Crystal  System  Theory  Remark  (-2/0) level's depth below the conduction band minimum [eV]
O_i in amorphous InGaZnO4 generated with a cooling rate of 3 K/ps  at a site where it rests at charge 0 as a peroxide ion, with O bonded to Ga at 2.06 Å, In at 2.37 Å, In at 2.44 Å, and O bonded to Ga at 1.86 Å, In at 2.44 Å  HSE06 (relaxed in HSE06)  a learned potential made the glass; not checked against measurements, and a related check on crystals missed; the RPA puts such levels lower in energy; one site in one model; includes a lasting rearrangement of the glass  0.92